## MoSSe [Pnma, orthorhombic], on the lattice of ZrSSe
r²SCAN-L results
near-Fermi-level density of states (DOS, window half-width ≈ 0.4 eV): 0.907 states/eV per atom

## Sn8AuAgIr2 [I4/mmm, tetragonal]
DFT (r2SCAN) results
near-Fermi-level density of states (DOS, window half-width ≈ 0.4 eV): 0.396 states/eV per atom

## Ga4AlN4Sb [Imm2]
DFT (r2SCAN) results
near-Fermi-level density of states (DOS, window half-width ≈ 0.4 eV): 0.123 states/eV per atom
highest Γ-point phonon frequency of the simulation cell: 658.1 cm-1

## PdNb3 [Cmmm, orthorhombic]
DFT (r2SCAN) results
near-Fermi-level density of states (DOS, window half-width ≈ 0.4 eV): 0.851 states/eV per atom

## NbPtSi [Pnma]
DFT (PBEsol) results
near-Fermi-level density of states (DOS, window half-width ≈ 0.4 eV): 0.581 states/eV per atom
G_VRH: 93.77 GPa
isotropic Young's modulus in the Voigt–Reuss–Hill (VRH) scheme: 248.4 GPa
Poisson's ratio (Voigt–Reuss–Hill average): 0.324
speed of sound (longitudinal, polycrystalline): 5.555 km/s
aggregate shear-wave velocity VS: 2.832 km/s

## In6N3PAs2 [P31m, trigonal], at 4 GPa
DFT (r2SCAN) results
near-Fermi-level density of states (DOS, window half-width ≈ 0.4 eV): 0.122 states/eV per atom

## YSc3Ag4 [Im-3m]
DFT (LDA) results
near-Fermi-level density of states (DOS, window half-width ≈ 0.4 eV): 0.988 states/eV per atom

## Ir5Fe [Cmmm, orthorhombic], +1.2% uniaxial strain along [100]
TPSS results
near-Fermi-level density of states (DOS, window half-width ≈ 0.4 eV): 1.044 states/eV per atom
maximum site-projected spin moment: 2.659 Bohr magnetons

## RuNbTi3 [R3m, rhombohedral]
WC results
near-Fermi-level density of states (DOS, window half-width ≈ 0.4 eV): 1.098 states/eV per atom

## Zn2Au4Y3La3 [I4/mmm, tetragonal]
DFT (PBEsol) results
near-Fermi-level density of states (DOS, window half-width ≈ 0.4 eV): 0.807 states/eV per atom
G_VRH: 24.98 GPa
isotropic Young's modulus in the Voigt–Reuss–Hill (VRH) scheme: 67.34 GPa
highest Γ-point phonon frequency of the simulation cell: 153.0 cm-1
Y3Au2Zn–La3Au2Zn mixing energy (P4/mmm endmembers as reference): 22.11 meV atom⁻¹
Poisson's ratio (Voigt–Reuss–Hill average): 0.348

## Mg5Y [P2/m]
PBEsol+SOC results
near-Fermi-level density of states (DOS, window half-width ≈ 0.4 eV): 0.622 states/eV per atom

## In4AgAu [P4/mmm, tetragonal]
hybrid DFT (HSE06) results
near-Fermi-level density of states (DOS, window half-width ≈ 0.4 eV): 0.299 states/eV per atom
highest Γ-point phonon frequency of the simulation cell: 151.1 cm-1